DFT results

- Rh3SnB (I4/mcm): r2SCAN meta-GGA mean interband ε2 from 800 to 2500 nm 26
- tetragonal Ir2LaPSn (P4/nmm): r2SCAN meta-GGA field gradient Vzz (P) -1.93 ×10²¹ V/m², field gradient's asymmetry (P) 0.00